Calculated properties

At the r²SCAN+U+rVV10 level, K3InV2Cl9 [P-3m1] shows an electron DOS mass mde of 6.7 m_0, a NC (300 K) of 4.3e+20 cm^-3, an energy separation to the next conduction band of the same spin of 1.86 eV, an effective mass (holes) of 4.8 m_0, a valence band DOS mass of 8.1 m_0 and a Nv at 300 K of 5.8e+20 cm^-3.
According to r²SCAN+rVV10, Na3HoCl6 [P21/c] has an electron DOS mass mde of 12 m_0, a NC (300 K) of 1e+21 cm^-3, an energy separation to the next conduction band of 0.00 eV, an effective mass (holes) of 3.8 m_0, a valence band DOS mass of 4.5 m_0 and a Nv at 300 K of 2.4e+20 cm^-3.